formula; space group; functional; remark; result
Heusler AlTiRu₂; Fm3̄m; r2SCAN; metallic, and in good metals electrons carry most of the heat; "electronic thermal conductivity by Wiedemann Franz at 300 K 31 W/(m K); bulk over shear modulus 2.31; longitudinal sound speed 6.56 km/s; transverse sound speed 3.44 km/s; mean sound speed 3.84 km/s; Debye temperature 477 K; minimum lattice thermal conductivity 1.3 W/(m K)"
AcTc2O8I; P-3m1; r2SCAN shifted to the HSE06 gap+SOC; -; "calculated onset above band gap 0.06 eV; onset of direct absorption at 10 per μm 2.30 eV; direct absorption at 589 nm 1.6 per μm; efficiency of an ideal solar cell 0.5 μm thick by direct absorption 20.1 %"
La3BiSn4O14; R-3m; r2SCAN; -; distance to the next valence band 0.00 eV
SnPdPr; P6̄2m; r2SCAN; -; mean interband ε2 from 800 to 2500 nm 27